Rb3Mn2I2Cl5 (I4/mmm, tetragonal) by r2SCAN+U+rVV10 -> enthalpy of formation -1.81 eV per atom
BaLaSe2F (P4/nmm, tetragonal) by r2SCAN+rVV10 -> electron eff. mass (ab plane) 0.31 m0
ScCrIr2Sb2 (Pmn21, orthorhombic) by r2SCAN meta-GGA -> Cr-projected spin moment magnitude from a calculation with spin-orbit coupling 2.88 Bohr magnetons
Ruddlesden–Popper Cs2SnI4 by r2SCAN+rVV10 -> Sn–I nearest-neighbor distance 3.05 angstrom, Cs–I nearest-neighbor distance 3.76 angstrom
TiRh4Al3 (P4/mmm, tetragonal) by r2SCAN meta-GGA -> elastic tensor component C11 338 GPa, elastic tensor component C12 114 GPa, elastic tensor component C13 183 GPa, elastic tensor component C33 283 GPa, elastic tensor component C44 111 GPa, elastic tensor component C66 33.1 GPa
Hf2Zn3In3 (Pmmm, orthorhombic) by r2SCAN meta-GGA -> partial DOS of Hf 5d states at EF per eV and Hf atom 0.65, partial DOS of Zn 3d states at EF per eV and Zn atom 0.009, partial DOS of In 5s states at EF per eV and In atom 0.012, partial DOS of In 5p states at EF per eV and In atom 0.14
Mg5AgIn6 (Immm) by r2SCAN meta-GGA -> unscreened Drude plasma energy 8.37 eV, lowest unscreened intraband plasma energy over electric-field directions 8.05 eV, lowest plasmon energy ħω_pl 11.45 eV, LSPR quality factor −ε′/ε″ (λ = 633 nm) 0.87, solar-weighted absorptance of an optically thick sample 17 %, daylight transmittance of a 10 nm film 13 %
Ti8PdCu3 (P4/mmm, tetragonal) by r2SCAN meta-GGA -> elastic tensor component C11 227 GPa, elastic tensor component C12 69.9 GPa, elastic tensor component C13 120 GPa, elastic tensor component C33 175 GPa, elastic tensor component C44 88.5 GPa, elastic tensor component C66 46.2 GPa
Mg2ZrPd2 (Cmmm, orthorhombic) by r2SCAN meta-GGA -> EFG tensor eigenvalue Vzz for Mg -0.47 ×10²¹ V/m², EFG asymmetry (Mg) 0.52, modulus of the magnesium nuclear quadrupole coupling e²Qq/h 2.28 MHz, highest zero-field quadrupole resonance frequency of the Mg nuclei 0.652 MHz, EFG tensor eigenvalue Vzz for Zr 3.70 ×10²¹ V/m², EFG asymmetry (Zr) 0.05
Rh2NiGa (P4/mmm, tetragonal) by r2SCAN meta-GGA -> volume-normalized absorption cross section of a small nanosphere in water (400–700 nm) 13 μm²/μm³, volume-normalized absorption cross section of a small nanosphere in water (700–1350 nm) 4.4 μm²/μm³
CsRh2F7 (C2/c, monoclinic) by HSE06 hybrid DFT -> calculated Eg^dir 3.18 eV, calculated band gap including spin-orbit coupling 3.17 eV
MnPtGe (P-6m2, hexagonal) by r2SCAN meta-GGA -> volume-normalized absorption cross section of a small nanosphere in water (400–700 nm) 14 μm²/μm³, volume-normalized absorption cross section of a small nanosphere in water (700–1350 nm) 6.8 μm²/μm³